First-principles data

1. amorphous HfO$_{2}$ with 6.7 OH/nm², reaction O-H* + Hf(NMe2)4 → O-Hf(NMe2)3* + HNMe2 (Hf(NMe2)4 = tetrakis(dimethylamido)hafnium) at a full inhibitor layer of butylphosphonic acid (bound by BuPO3H2 + OH* → PC4H10O3* + H2O; 3.3 per nm²), less one molecule per cell,, 1.19 nm² periodic slab, gas held at 10 Pa: transition-state theory on rev-vdW-DF2//r2SCAN+rVV10 (remark: not checked against measurements; one patch of a glass that a learned potential made; other bonds change too; with estimated vibrations) log10 of the reverse rate constant in s⁻¹ at 250 °C -0.1